Computed values

Within LDA, CuAgBa$_2$Te$_2$F$_2$ (space group P$\bar{4}$m2) is found to have a reciprocal of the direction-averaged inverse hole effective mass of 0.470 m₀.
Within Hartree-Fock, CuGa4AlTe8 (space group P-42m) (-3% uniaxial strain along [001]) is found to have a strong-absorption onset (α = 10 μm⁻¹) of 6.420 eV, a R(589 nm) of 14.85 %, an index of refraction at 589 nm of 2.254, an optical constant k at λ = 589 nm of 0.000, an index of refraction at 193 nm of 3.149 and an optical constant k at λ = 193 nm of 0.137.
In the lab, Ga5Mn2 (Mn2Hg5 type, P4/mbm) at ambient pressure shows a = 8.803, c = 2.694 Å. Ga$_5$Mn$_2$ (space group P4/mbm) (P = 12 GPa) was studied in PBEsol, where its unit-cell parameter a equals 8.457 angstrom, its unit-cell parameter c equals 2.589 angstrom, its mass density equals 8.224 g cm⁻³, its average nearest-neighbor distance equals 2.526 angstrom, its shortest Ga nearest-neighbour distance equals 2.494 angstrom and its maximum distance from Ga to its first-shell neighbors equals 2.782 angstrom.
FeYB (space group P4/nmm) (P = 8 GPa) was studied in PBEsol, where its DOS within ~0.2 eV of E$_F$ equals 0.979 states/eV per atom, its spin polarisation near the Fermi level equals -6.72 %, its highest spin moment of any atom equals 0.371 Bohr magnetons, its magnetocrystalline anisotropy energy E$_{MCA}$ (positive favors an easy axis) equals 0.002 meV atom⁻¹, its K$_{MCA}$ (> 0 for an easy axis) equals 0.020 MJ/m³ and its orbital part of the moment on the most strongly magnetic element equals 0.011 Bohr magnetons.